Computed values

PBE0-D3(BJ)//ωB97X-D3(BJ) run on gaseous TiCl3(dmp), name: trichloro(3-dimethylaminopropyl)titanium (remark: not checked against measurements; the ion is at best metastable) finished: adiabatic ionization potential = 7.92 eV
r2SCAN+rVV10 run on β-Si3N4(0001) surface with 6.0 NH2/nm² and 6.0 NH/nm², reaction N-SiH2(SiH3)* + NH3 → N-SiH2(NH2)* + SiH4 (co-reactant's ligand exchange; following N-H* + Si3H8 → N-SiH2(SiH3)* + SiH4; the grafted Si is bonded to one NH of the surface), lateral cell size 1.50 nm² finished: saddle-point distance R(H···Si) of the bond formed in the reaction = 2.53 Å, saddle-point distance R(Si···N) of the bond formed in the reaction = 1.86 Å, saddle-point distance R(N···H) of the bond broken in the reaction = 1.04 Å, Si-Si distance at the transition state (a bond that the reaction breaks) = 3.06 Å
RPBE//rev-vdW-DF2 run on reaction RhCl(CO)2* → RhCl(CO)* + CO* on Si-terminated MnP-type RhSi(011) (axes b < a < c) precovered with 7.6 Cl per nm², lateral cell area: 1.58 nm² (remark: the layer rearranges into a higher form than its reference, and a lower one may exist) finished: transition-state energy relative to that on the clean surface, both referenced to the gas phase = 2.90 eV
r2SCAN+rVV10 run on polar Pca2₁ phase of HfO2 with 6.25 cat.% Ce, (001) epitaxial film, biaxial strain of +1%, alloy modelled by one Hf30Ce2O64 SQS, spatially uniform switching via a tetragonal structure (remark: the tetragonal structure is distorted) finished: average relative displacement of anions and cations on polarization reversal = 0.542 Å, effective anion charge averaged over the switching path = -1.90 e
RPBE at r2SCAN's lattice run on wurtzite AlN [P63mc, #186], B-N pair (B_Al–N_i), charge +1, Cs symmetry, local vibrational mode: the 2nd highest of 2, mostly of atoms other than the defect's N and B, in a phonon gap (remark: its lab check passed, but had no case like this; the ground state's spin is unsure) finished: harmonic frequency ω = 589 cm⁻¹
r2SCAN+rVV10 on rescaled r2SCAN geometries run on Ti2N [P42/mnm], interstitial S, most stable site, S takes a site of N and pushes that atom out, S next to 6 Ti, host N displaced off the lattice sites, S taken from S2 gas (remark: not checked against measurements; the lowest interstitial has a host atom off its site, which may take a high barrier to reach; in the undisturbed crystal it would dissolve less, bind to vacancies more strongly and perhaps move faster) finished: E_sol (no ZPE) = -0.94 eV, solution energy with zero-point vibrational energy (ZPVE) evaluated at the r2SCAN level = -0.88 eV
rev-vdW-DF2//r2SCAN+rVV10 run on 4H-SiC(11-20) with 29.8 O per nm² adsorbed onto the initially bare surface, removal of one surface atom as CO2(g), A = 1.07 nm² per surface cell (remark: not checked against measurements; a rebuilt layer, which a real surface needn't reach; an upper bound) finished: removal energy at the easiest site found, with any ligands taken from the surface = -0.16 eV
transition-state theory on RPBE//r2SCAN+rVV10 run on a-SiO2 surface, F surface density 4.1 nm⁻², etch step (*O)SiF3 + CF3(g) → *O• + SiF3(CF3)(g) (CF3• breaking the last Si-O back bond, from the Si side; once the site has reacted with 2 HF), bonded neighbors of one Si in the initial state: F (1.56 Å), F (1.57 Å), F (1.57 Å), O (1.60 Å), lateral cell area 1.45 nm² (remark: r2SCAN+rVV10 missed its lab check on barriers; a lower path may exist; one patch of a glass that a learned potential made; one site of one small amorphous model; semilocal DFT tends to lower or remove radicals' barriers; the surface is metastable, as it has a lower form) finished: log10 of the rate per vacant site in s⁻¹ for barrier crossing from the gas phase, 1 Torr and 25 °C = -53.3, log10 of the rate per vacant site in s⁻¹ for barrier crossing from the gas phase, 1 Torr and 250 °C = -30.3, log10 of the rate per vacant site in s⁻¹ for barrier crossing from the gas phase, 1 Torr and 600 °C = -17.9
ωB97M-V//ωB97X-D3(BJ) run on gas-phase ligand exchange between AlH(CH3)2 and SiF4 to form AlH(CH3)F and SiF3CH3 finished: Eckart tunnelling correction κ for the highest-energy TS at 100 °C = 1, Eckart tunnelling correction κ for the highest-energy TS at 200 °C = 1, Eckart tunnelling correction κ for the highest-energy TS at 300 °C = 1, Eckart tunnelling correction κ for the highest-energy TS at 400 °C = 1
r2SCAN-D4/SMD//B3LYP-D4 run on aqueous oxidation of the Si-Si bond of SiH3-SiH3 (a cluster model of silicon) by H2O2 with HCl, +3 explicit H2O, [preassociated etchant] = 1 M, stepwise oxidation (remark: this method missed its lab check; the change with temperature is unreliable; the vibrations don't confirm a saddle) finished: per-bond log10 TST rate (rate in s⁻¹) for 1 M preassociated etchant at T = 80 °C = -7.7
RPBE//rev-vdW-DF2 run on surface reaction Al(C2H5)3_ads → Al(C2H5)2_ads + C2H5_ads at the Al/Ru-terminated (110) surface of RuAl (remark: this method puts whole depositions too far uphill) finished: ΔE_rxn (species adsorbed separately) = -0.45 eV
r2SCAN+rVV10//rev-vdW-DF2 run on reaction Ru(dmpd)2* → Ru(CH3C(CH)CHC(CH2)CH3)(dmpd)* + H* on Ru(10-15) precovered with 5.9 CO per nm², 1.69 nm² cell, dmpd: 2,4-dimethylpentadienyl (remark: the same calculation in rev-vdW-DF2 missed its lab check on clean surfaces' barriers; the top lies below the separated reactants or products) finished: activation energy from the adsorbed reactant = -0.02 eV
r²SCAN run on a-In–Ga–Zn–O with cation ratio In:Ga:Zn = 1:4:1, O atom (bonded to 3 Ga; 3.80 Å from the defect) at an O vacancy holding two H (charge +2; as one H on metal and a hydroxyl; the missing O was bonded to 2 Ga and 1 Zn; nearest metals Ga at 1.8 Å, Ga at 1.9 Å, Zn at 2.6 Å, Ga at 2.9 Å and Ga at 3.7 Å) (remark: such values missed their lab check; a learned potential made the glass) finished: ¹⁷O quadrupole coupling constant (C_Q) = 5.74 MHz, quadrupole asymmetry parameter η = 0.19
r2SCAN ΔSCF on HSE06 geometries run on monoclinic HfO2(001)/amorphous SiO2 stack, Si atom (bonded to 3 O at 1.62 to 1.64 Å and 1 Si at 2.32 Å; 1.4 Å from the defect's centre; 6.7 Å into the amorphous SiO2 from the other interface) at an O vacancy (charge 0; 6.2 Å into the amorphous SiO2 from the interface) in a stack (remark: atoms' shifts narrowly missed their lab check; one small model of the interface; the frozen core made Si's shifts 12% too large in test molecules) finished: change in the same atom's Si 2p binding energy on introducing the defect = -0.81 eV
RPBE on r2SCAN+rVV10 geometries run on a shorted capacitor of polar (Pca21) Hf0.5Zr0.5O2 (001) between W(110) electrodes, 8 cation planes thick, ordered alloy, bcc W strained to fit the film, abrupt single-domain model, polarization counted from cubic fluorite, with Hf in place of all the outermost cations at its top interface, polarized away from the top interface (remark: the same calculation in HSE06 missed its lab check) finished: electron Schottky barrier height with polarization pointing away from the interface = 1.30 eV, electron injection barrier at the electrode to which the polarization points = 1.84 eV, hole Schottky barrier height with polarization pointing away from the interface = 2.87 eV, p-type SBH (polarization into the interface) = 2.32 eV
r²SCAN run on Mg grain-boundary diffusion in fcc Al along the Σ5 (210)[001] symmetric tilt boundary (remark: this method missed its lab check) finished: [001] diffusion activation energy, migration plus any defect formation = 1.16 eV, [1-20] diffusion activation energy, migration plus any defect formation = 1.29 eV, change in diffusion activation energy from bulk to boundary (direction of lowest activation energy) = -0.28 eV, lowest grain-boundary diffusion activation energy relative to bulk, including the segregation energy = -0.70 eV
PBEsol on rescaled r2SCAN geometries run on TaSi2 [P6222, #180], unsupported (0001) film with a thickness of 1.31 nm, made, number of atomic layers N = 6 finished: N(E_F) = 0.700 states/(eV atom)
LAK on r2SCAN geometries run on a-In–Ga–Zn–O with cation ratio In:Ga:Zn = 2:3:1, O atom (bonded to 2 In and 2 Ga; 3.00 Å from the defect) at interstitial H (charge -1; as H on metal; nearest metals In at 1.7 Å, In at 3.0 Å, Ga at 3.1 Å, Ga at 3.3 Å and Ga at 3.6 Å) (remark: such values missed their lab check; a learned potential made the glass; usually not the lowest form at this charge) finished: ¹⁷O quadrupole coupling constant (C_Q) = -3.05 MHz
r²SCAN run on amorphous ternary oxide containing indium and zinc in a mole ratio of 1 to 1, O atom (bonded to 2 In and 2 Zn; 2.68 Å from the defect) at interstitial H (charge -1; as H on metal; nearest metals In at 1.9 Å, In at 2.0 Å, In at 2.6 Å, In at 3.2 Å and In at 3.5 Å) (remark: such values missed their lab check; a learned potential made the glass; usually not the lowest form at this charge) finished: ¹⁷O quadrupole coupling constant (C_Q) = 2.74 MHz, quadrupole asymmetry parameter η = 0.50
HSE06-D3(BJ)//r2SCAN+rVV10 run on F-terminated β-Ga2O3(010) (11.6 F/nm²), reaction Ga(NH2)* + F* + NH3(g) → Ga(NH2)2* + HF(g) at a top Ga atom (originally bonded to 3 F and 2 O), A = 1.37 nm² per surface cell (remark: not checked against measurements; the surface is metastable, as it has a lower form) finished: reaction energy of ligand uptake = -0.19 eV
r²SCAN run on amorphous ternary oxide containing gallium and zinc in a mole ratio of 2 to 1, Zn atom (bonded to 5 O at 1.92 to 2.26 Å), defect-free quenched configuration #6 (remark: such values missed their lab check; a learned potential made the glass) finished: ⁶⁷Zn quadrupole coupling constant (C_Q) = -22.8 MHz, quadrupole asymmetry parameter η = 0.70
harmonic transition-state theory on RPBE//rev-vdW-DF2 run on CHCC(O)CHCHCC* → CCCHCHCO* + CHC* on Rh(100) finished: log10 of the forward rate coefficient in s⁻¹ at 200 °C = 5.3, log10 of the forward rate coefficient in s⁻¹ at 300 °C = 6.8, log10 of the forward rate coefficient in s⁻¹ at 400 °C = 7.8, common logarithm of the rate constant of the back reaction in s⁻¹ per site, at 300 °C and unit coverages = 2.5
HISS run on In dangling bond (backed by two P and one O) with added OH near the interface of HfO2 on In-terminated InP(001), 1.0 Å into InP from its cation-terminated (001) underside, which forms interface 2 with HfO2 (remark: one site in one model; shallow levels aren't counted; a lower structure may be missing; the passivant also bonds to other atoms; its depth differs with its charge) finished: thermodynamically stable charge state for all Fermi levels in the InP gap = 0.00 e
optB88-vdW on rev-vdW-DF2 geometries run on pristine (100) facet of Cu, ordered monolayer of the carboxylic acid C12H25NO2 (R-COOH → RCOO* + ½ H2, R = 11-aminoundecyl), molecular coverage 5.26 nm⁻², 2 per periodic cell (remark: not checked against measurements) finished: per-molecule reaction energy ΔE_r (from the uncoated surface and gaseous reactant, ΔE_r < 0 favorable) = -2.44 eV